Calculated properties

formula; space group; case; functional; remark; result
tetragonal scheelite bismuth vanadate; -; Cl_O; r²SCAN with HSE06 band edges; -; "zero phonon line (hole capture at charge 0) 2.23 eV; relaxation energy (hole capture at charge 0) 0.80 eV; mean phonon energy (hole capture at charge 0) 71 meV; lower bound on the Huang Rhys factor (hole capture at charge 0) 11.2; classical barrier to nonradiative capture (hole capture at charge 0) 0.64 eV; emission peak if radiative (hole capture at charge 0) 1.43 eV"
strontium zinc silicate (Sr2ZnSi2O7); P-421m, No. 113; Al_Si; r²SCAN with HSE06 band edges; further charges may be stable; "unpaired electrons (charge 0) 1; unpaired electrons (charge -1) 0.00"
monoclinic HfO2; P21/c; Al on Hf's site next to N on O's site; r²SCAN; Al_Hf–N_O(+4) has rearranged away from the named sites; transition level above valence band (+4/+3) 0.19 eV
BiGeTe3; P-31m, No. 162; I_Te; r²SCAN+rVV10 with HSE06 band edges; -; "transition level above valence band (+1/-1) 0.54 eV; transition level below conduction band (+1/-1) 0.21 eV"
Fe2Ga2S5; P-3m1, No. 164; -; r²SCAN+rVV10; -; "exfoliation energy 17.0 meV/Å²; exfoliation energy 21 meV/atom; layer ionisation energy 4.27 eV; layer electron affinity 3.79 eV"
LiSr3IrO6; C2/c; (110) surface, ending in O over LiSr, from the bulk band edges; r²SCAN; -; electron affinity 3.44 eV
SrMo6Se4S4; P1; (001) surface, ending in half a plane of Sr over Se and MoSeS and, on the other side, ending in half a plane of Sr over Se and MoS; r²SCAN; -; "mean surface energy 0.54 J/m²; mean tensile surface stress averaged over directions 0.2 N/m"
defect chalcopyrite CdAl2Te4; I-4, No. 82; Te_i; r²SCAN+rVV10 with HSE06 band edges; further charges may be stable; "unpaired electrons (charge +2) 0.00; unpaired electrons (charge +1) 1; unpaired electrons (charge 0) 0.00; unpaired electrons (charge -2) 0.00"